r2SCAN ΔSCF on r2SCAN+rVV10 geometries predicts that an S atom (bonded to H and C, and to Hf of the surface) of intact adsorbed EtSH on (-111) face of monoclinic-phase HfO2 hydroxylated to 2.3 terminal and 2.3 bridging OH nm⁻² with 2.3 coadsorbed H2O nm⁻² (0.76 nm⁻² coverage) (remark: its lab check passed, but had no case like this) has a S 2p3/2 core-level binding energy (CLBE, from the surface's pre-adsorption vacuum level, aligned to one measured peak) of 168.71 eV.